RPBE on r2SCAN+rVV10 geometries predicts that a ferroelectric o-phase (Pca21) Hf0.5Zr0.5O2 (001) layer between two grounded Mo (110) contacts (thickness: 8 cation planes, alloy: ordered, electrodes: bcc Mo strained to the film, model: abrupt, single-domain, P reference: cubic fluorite, top interface: 100% La on the outermost cation sites and 1/2 O removed per site, P direction: top to bottom) (remark: not checked against measurements) has a shift of the top interface's electron barrier from the stoichiometric interface's of 0.68 eV.
TASK on r2SCAN+rVV10 geometries predicts that a ferroelectric o-phase (Pca21) Hf0.5Zr0.5O2 (001) layer between two grounded W (110) contacts (8 cation planes thick, ordered alloy, bcc W strained to fit the film, abrupt single-domain model, polarization counted from cubic fluorite, with Sr in place of all the outermost cations and 1 O removed for each outermost cation at its top interface, polarized toward the top interface) (remark: not checked against measurements; the film became distorted at an interface) has a shift of the top interface's electron barrier from the stoichiometric interface's of 0.47 eV.
LDA on r2SCAN+rVV10 geometries gives a ferroelectric o-phase (Pca21) ZrO2 (001) layer between two grounded W (110) contacts (8 cation planes thick, bcc W strained to fit the film, abrupt single-domain model, polarization counted from cubic fluorite, with 1/2 O added for each outermost cation at its top interface, polarized toward the top interface) (remark: not checked against measurements) a shift of the top interface's electron barrier from the stoichiometric interface's of -0.59 eV.
TASK on r2SCAN+rVV10 geometries predicts that a wurtzite AlN(0001) thin-film capacitor with its top and bottom Pt(111) electrodes shorted together (8 cation planes thick, fcc Pt strained to fit the film, abrupt single-domain model, with 1/3 N added for each outermost cation at its top interface, polarized toward the top interface) (remark: not checked against measurements; an electrode reconstructed; an electrode reconstructed in the reference capacitor) has a shift of the top interface's electron barrier from the stoichiometric interface's of -0.53 eV.
TASK on r2SCAN+rVV10 geometries predicts that a ferroelectric o-phase (Pca21) HfO2 (001) layer between two grounded W (110) contacts (8 cation planes thick, bcc W strained to fit the film, abrupt single-domain model, polarization counted from cubic fluorite, with 1/2 O added for each outermost cation at its top interface, polarized toward the top interface) (remark: not checked against measurements) has a shift of the top interface's electron barrier from the stoichiometric interface's of -0.23 eV.